Ca-Ag-In compound Ca<sub>6</sub>AgIn<sub>2</sub> [P4<sub>2</sub>/mnm, #136] | r²SCAN | interband part of Im ε(ω) at a photon energy of 3 eV: 3.2 | interband part of Im ε(ω) at a photon energy of 5 eV: 3.7